DFT results

[r²SCAN] ScIn5O4 (scandium indium oxide) [P4/nmm, no. 129]: density = 5.76 g/cm³, energy above competing phases = 98 meV/atom, cohesive energy = 4.38 eV/atom, states at Fermi level = 0.14 per eV per atom
[r2SCAN+rVV10] MoMn3As3 (molybdenum manganese arsenide) [C2/m, no. 12]: density = 7.11 g/cm³, cohesive energy = 4.01 eV/atom, states at Fermi level = 0.383 per eV per atom
[r2SCAN+U] BCoMnO5 [P21/c, no. 14]: density = 4.88 g/cm³, energy above competing phases = 73 meV/atom
[r²SCAN] F2Pd5Si2 [P21, no. 4]: density = 7.29 g/cm³, energy above competing phases = 345 meV/atom, cohesive energy = 4.51 eV/atom, states at Fermi level = 0.30 per eV per atom
[r²SCAN] intermetallic Ca3Ag4Au3 [P21/m, no. 11]: density = 8.67 g/cm³, energy above competing phases = 15 meV/atom, cohesive energy = 3.31 eV/atom, states at Fermi level = 0.36 per eV per atom
[r2SCAN+rVV10] Hg2ZnO3 [P21]: density = 8.86 g/cm³, energy above competing phases = 154 meV/atom, cohesive energy = 2.65 eV/atom
[r²SCAN] CeY2H6 (cerium yttrium hydride) [I4/mmm, no. 139]: density = 4.76 g/cm³, energy above competing phases = 5 meV/atom, cohesive energy = 3.67 eV/atom, states at Fermi level = 0.36 per eV per atom
[r²SCAN] Ba5NiO2 (barium nickel oxide) [I4/mmm, no. 139]: density = 4.08 g/cm³, energy above competing phases = 161 meV/atom, cohesive energy = 3.80 eV/atom, states at Fermi level = 0.26 per eV per atom
[r²SCAN] Ca3IrO5 (calcium iridium oxide) [C2/m, no. 12]: density = 5.11 g/cm³, energy above competing phases = 45 meV/atom, cohesive energy = 5.51 eV/atom
[r²SCAN] Tl2W2O7 (thallium tungsten oxide) [P-1, no. 2]: density = 7.99 g/cm³, energy above competing phases = 29 meV/atom, cohesive energy = 5.59 eV/atom
[r2SCAN+rVV10] HgBeSe2 (mercury beryllium selenide) [C2/c, no. 15]: density = 6.52 g/cm³, energy above competing phases = 155 meV/atom, cohesive energy = 2.95 eV/atom
[r2SCAN+rVV10] alpha-gallium germanium telluride: density = 5.39 g/cm³, cohesive energy = 3.48 eV/atom; vs experimental value: density = 5.3 g/cm³ (rhombohedral, directly measured, below X-ray density)
[r²SCAN] Sr2LaScO5 (strontium lanthanum scandium oxide) [P21/c, no. 14]: density = 4.96 g/cm³, energy above competing phases = 120 meV/atom, cohesive energy = 6.19 eV/atom
[r2SCAN+rVV10] Al4As2Se3 [R-3m, no. 166]: density = 4.09 g/cm³, energy above competing phases = 118 meV/atom, cohesive energy = 3.95 eV/atom
[r2SCAN+rVV10] As2S3Sc4 [Immm, no. 71]: density = 3.76 g/cm³, energy above competing phases = 43 meV/atom, cohesive energy = 5.48 eV/atom, states at Fermi level = 0.02 per eV per atom
[r2SCAN+rVV10] ScAlNb2Te6 (scandium aluminum niobium telluride) [R-3m, no. 166]: density = 6.07 g/cm³, energy above competing phases = 30 meV/atom, cohesive energy = 4.41 eV/atom